Simulation summary

When a vacuum-separated HfO2 (110) slab containing 8 cation layers and constructed from the monoclinic structure (space group P21/c) (O → 2 F substitution, 3 per 38 Å² on each side) is calculated with one-shot HSE06 on r²SCAN+rVV10 orbitals and geometries (remark: this method missed its lab check; the k-mesh can miss a band edge), the average bulk-referenced IP of the two surfaces is 10.66 eV.

We ran HSE06 on r²SCAN+rVV10 geometries on a vacuum-separated Hf0.5Zr0.5O2 (001) slab containing 6 cation planes and constructed from the non-centrosymmetric orthorhombic structure (space group Pca2_1) (polar c axis, alternating Hf and Zr planes, 1×2 supercell, 1 OH⁻ adsorbed on the positive surface and 1 H⁺ on the negative surface per 53 Å² cell) (remark: this method missed its lab check; sensitive to the arrangement of H; the k-mesh can miss a band edge) and found that its ionisation potential from the bulk valence band maximum at the positively polarised face is 8.85 eV and its ionization energy from the bulk VBM at the negative polar surface is 7.75 eV.